DFT results

compound  case  functional  remark  result
α-cristobalite SiO2(101) with 4.9 single silanols per nm²  etch step (*CH2)2(*O)SiF + HF(g) + H2O(g) → (*CH2)2SiF2 + *OH + H2O(g) (HF breaking the Si-O back bond, with H2O as the proton's relay; CH2 in place of two of the site's O neighbours), 1.63 nm² cell  RPBE//r2SCAN+rVV10  not checked against measurements  co-adsorption energy of both molecules before reaction (negative if bound) -0.80 eV; reaction energy (from the separated reactants to the separated products) 0.23 eV; reaction energy (from the separated reactants to the separated products, at the best site found) 0.22 eV; reaction energy (from the separated reactants to the adsorbed products, before desorption) -0.06 eV
β-Si3N4(0001) functionalized with 6.0 NH2 and 6.0 NH per square nanometer  reaction N-Ta(NMe2)4* + NH3 + NH3 → N-Ta(NH2)(NMe2)3* + HNMe2 + NH3 (co-reactant's ligand exchange; following N-H* + Ta(NMe2)5 → N-Ta(NMe2)4* + HNMe2; the grafted Ta is bonded to one NH of the surface), simulation box cross-sectional area: 1.50 nm2  rev-vdW-DF2//r2SCAN+rVV10  not checked against measurements  co-adsorption energy of both molecules before reaction (negative if bound) -0.42 eV; reaction energy (from the separated reactants to the separated products) -0.01 eV; reaction energy (from the separated reactants to the separated products, at the best site found) -0.15 eV; reaction energy (from the separated reactants to the adsorbed products, before desorption) -0.58 eV; desorption energy of both gaseous products 0.57 eV